Within AM05, ordered Ba0.5Sr0.5CoO3 in P4/mmm, #123 (initial space group P4/m) is found to have a total magnetic moment per atom of 0.5 μB per atom.